Simulation summary

[r2SCAN+rVV10] GaMe3 adsorbed on diamond(111), with one H on each top C atom, coverage 1.14 per nm², intact: shortest nonbonded distance from adsorbate Ga to surface H = 2.57 Å